Computed values

compound; symmetry; method; remark; result
monoclinic Cu4SiZn5; C2/m, No. 12; DFT-r2SCAN; -; "unscreened free-electron (Drude) plasma energy 6.61 eV; minimum unscreened plasma energy over polarizations 6.08 eV; lowest plasmon energy 14.46 eV; LSPR quality factor −ε′/ε″ (λ = 633 nm) 0.76; solar absorptivity of the opaque material 25 %; visible transmittance T_vis at a film thickness of 10 nm 22 %"
orthorhombic Au5Ca2Zn5; Pmmm, No. 47; DFT-r2SCAN; -; "real part of the dielectric function at 633 nm -14; imaginary relative permittivity (2nk) at 633 nm 9.3"
tetragonal S5ScY4; I4/mmm, No. 139; DFT-r2SCAN; -; "real part of the dielectric function at 633 nm -6.9; imaginary relative permittivity (2nk) at 633 nm 2.0"
monoclinic CuGaPt; C2/m, No. 12; DFT-r2SCAN; -; electronic density of states at the Fermi level N(E_F) 0.27 per eV per atom
triclinic Al5Mg; P1, No. 1; DFT-r2SCAN; -; "absorption cross section per unit volume of a small sphere in water from 400 to 700 nm 2.3 μm²/μm³; absorption cross section per unit volume of a small sphere in water from 700 to 1350 nm 0.61 μm²/μm³"
monoclinic AcBr6K2Na; P21/c, No. 14; r²SCAN+rVV10; -; formation energy per atom -2.1 eV/atom
Ti2Ni2PtCuAl2; P-4m2; DFT-r2SCAN; -; "average QTAIM charge of Ti 1.45 e; average QTAIM charge of Ni -1.18 e; average QTAIM charge of Pt -2.44 e; average QTAIM charge of Cu -1.29 e; average QTAIM charge of Al 1.60 e"
tetragonal CuF6HgRb2; I4/mmm, No. 139; DFT-r2SCAN; -; cell volume per atom 16 Å^3/atom
monoclinic CdC5ONH5Cl2; C2/c, No. 15; r²SCAN+rVV10; -; theoretical electronic band gap 3.8 eV
triclinic MnO24P6Sb3; P1, No. 1; r²SCAN+U; -; "zz component of the Mn electric-field-gradient tensor in its principal axis system -9.87 ×10²¹ V/m²; manganese electric field gradient (EFG) asymmetry parameter 0.12; abs(C_Q) for Mn 78.7 MHz; maximum manganese nuclear quadrupole resonance (NQR) frequency 23.6 MHz"
RbMgCl3·6H2O; C2/c; DFT-r2SCAN; -; "ΔE_hull 0.0 meV per atom; cohesive energy E_c 3.57 eV/atom; ρ_calc 1.82 g/cm^3"
LaAu2Zn2; I4/mmm; DFT-r2SCAN; -; "elastic stiffness C11 106 GPa; elastic stiffness C12 82.7 GPa; elastic stiffness C13 86.1 GPa; elastic stiffness C33 120 GPa; elastic stiffness C44 29.0 GPa; elastic stiffness C66 11.1 GPa"
TaSiSe; P4/nmm; DFT-HSE06; -; theoretical electronic band gap 0.0 eV
monoclinic Br8PbSn2Sr; P2/m, No. 10; r²SCAN + spin-orbit coupling; -; r2SCAN gap with SOC 2.25 eV
orthorhombic HfSc3Si8; Pmm2, No. 25; DFT-r2SCAN; -; formation energy per atom -0.5 eV/atom
monoclinic Ga21Ni10Y4; C2/m, No. 12; DFT-r2SCAN; -; "G-modulus 65.2 GPa; elastic modulus (E) 165 GPa; Poisson's ratio ν 0.27; ρ_calc 7.56 g/cm^3; hydrostatic bulk modulus 117 GPa; A^U 0.22"
tetragonal GeScSm; I4/mmm, No. 139; DFT-r2SCAN; -; "absorption cross section per unit volume of a small sphere in water from 400 to 700 nm 16 μm²/μm³; absorption cross section per unit volume of a small sphere in water from 700 to 1350 nm 4.5 μm²/μm³"
triclinic BaBiEuO6Sr; P-1, No. 2; DFT-r2SCAN; -; net magnetic moment μ 0.6 μ_B/atom
tetragonal Mn2NbNi9; P4/mmm, No. 123; DFT-r2SCAN; -; "ρλ figure of merit along the worst transport axis 31.5 ×10⁻¹⁶ Ω m²; transport spin polarization 20 %"
triclinic C16H26Cl4N2O8Pt; P-1, No. 2; DFT-HSE06; -; theoretical electronic band gap 3.7 eV
monoclinic AsCuFeO6; C2/c, No. 15; r²SCAN+U; -; CBM effective mass 2.40 mₑ
Ni2CoTeO6; R3; r²SCAN+U; -; net magnetic moment μ 0.0 μ_B/atom
tetragonal CuLa2P4Pd3; P-4m2, No. 115; DFT-r2SCAN; metallic, and in good metals electrons carry most of the heat; "bulk/shear modulus ratio 2.66; P-wave velocity V_P 5.07 km s⁻¹; sound velocity v_T (shear mode) 2.54 km s⁻¹; Debye velocity 2.85 km s⁻¹; Debye temp. 325 K; minimum phonon thermal conductivity 0.83 W/mK"
rhombohedral Ca2Ir3Rh; R-3m, No. 166; DFT-r2SCAN; -; cell volume per atom 18 Å^3/atom